DFT results

Calculations on LuAlN2 (lutetium aluminum nitride) (P4/mmm, No. 123) (cell parameters taken from ScAlN2) with PET-OMat-S (machine-learned potential) yield an elastic constant C44 of 169.8 GPa.